Computed values

At the PBEsol level, C1 N1 Nb1 V1 (space group P3m1) (+3% biaxial strain in the (0001) plane) shows a volume of 10.1 A^3/atom.